LAK on r2SCAN geometries predicts that an O atom (bonded to 3 In and 1 Ga; 2.61 Å from the defect) at interstitial H (charge +1; as a hydroxyl; nearest metals Ga at 2.4 Å, Zn at 2.6 Å, Ga at 2.6 Å, In at 2.7 Å and In at 2.7 Å) in amorphous InGaZnO<sub>4</sub> cooled from the melt at 270 K/ps (remark: such values missed their lab check; a learned potential made the glass) has an oxygen-17 quadrupolar coupling C_Q of -2.37 MHz.